Calculated properties

PBE+D3(BJ) predicts that ZrTiS4 [P-3m1] (+3.6% shear strain between [0001] and [1-100]) has a lowest zone-centre optic mode frequency (negative when imaginary) of 34.05 cm⁻¹.

PBEsol predicts that Li2MnSiO4 [Fmm2, orthorhombic] (-0.5% biaxial strain in the (100) plane) has a largest local magnetic moment (spin contribution) of 4.335 μB, an E_strained − E_unstrained of 0.395 meV atom⁻¹ and an avg. in-plane stress (+ = tension) of -0.863 GPa.

optB88-vdW gives AuGaSSe [R3m, rhombohedral] (on the lattice of AuSbSSe) a density of states within about 0.2 eV of the Fermi energy of 0.377 states/eV per atom and a Fermi velocity averaged over the Fermi surface of 4.408 10⁵ m/s.

PBE predicts that Li6CS [P-6m2, hexagonal] has a lowest zone-centre optic mode frequency (negative when imaginary) of 88.79 cm⁻¹.

PBE predicts that beta-NiGa has a density of states within about 0.2 eV of the Fermi energy of 0.458 states/eV per atom and a Fermi velocity averaged over the Fermi surface of 6.646 10⁵ m/s.

PBEsol gives CoNiAl2 [P4/mmm, tetragonal] (+3% biaxial strain in the (001) plane, other dimensions held) a mean NN distance of 2.504 Å, a d_min(Ni–first shell) of 2.528 Å and a distance from Ni to its farthest first-shell neighbor of 2.528 Å.

GLLB-SC predicts that Na2AgAsI6 [Fm-3m] (at 2 GPa) has a calculated minimum direct band gap of 1.351 eV.

PBEsol gives NaFeSn2O6 [C2/c] (no spin) a V/N of 12.1 A^3/atom.

revTPSS predicts that AlCoNi [P3m1, trigonal] (on the lattice of FeCoNi) has a total magnetic moment per atom of 0.47 Bohr magnetons per atom.

PBE+D3(BJ) predicts that InAl5N3As3 [P3m1] (at 2 GPa) has a unit cell dimension a of 3.239 Å, a c of 20.97 Å, a crystallographic density Dx of 4.502 g/cc, a mean NN distance of 2.079 Å, a d_min(Al–first shell) of 1.840 Å and a distance from Al to its farthest first-shell neighbor of 1.980 Å.

r2SCAN+D3(BJ) gives TaMoS4 [P-3m1] a crystallographic density Dx of 6.005 g/cc, a mean NN distance of 2.434 Å, a unit cell dimension a of 3.248 Å, a c of 24.52 Å and an average of the 6 shortest interatomic distances from the Mo site of 2.419 Å.

PBE0 gives ordered SnSe0.5Te0.5 [Amm2, orthorhombic] (-3% biaxial strain in the (001) plane) (remark: doubtful: the run may have ended in a false, metastable or unconverged electronic or spin state) a calculated bandgap energy of 0.00 eV.

LDA gives AgCu [P3m1] (-2.25% biaxial strain in the (11-20) plane, other dimensions held) a density of states within about 0.2 eV of the Fermi energy of 0.265 states/eV per atom, a Fermi velocity averaged over the Fermi surface of 11.57 10⁵ m/s and an avg. in-plane stress (+ = tension) of -9.073 GPa.

GFN1-xTB (tight binding) predicts that cubic AlP has a V/N of 21.5 A^3/atom.

PBE predicts that Ca5Mn2Sb6 [Pbam, orthorhombic] has a unit cell dimension a of 12.14 Å, a lattice parameter b of 14.13 Å and a c of 4.458 Å.

LDA gives RuCo2NiSi8 [Pmmm, orthorhombic] (remark: doubtful: it includes the strain energy of another functional's geometry) a formation enthalpy of -0.51 eV atom⁻¹.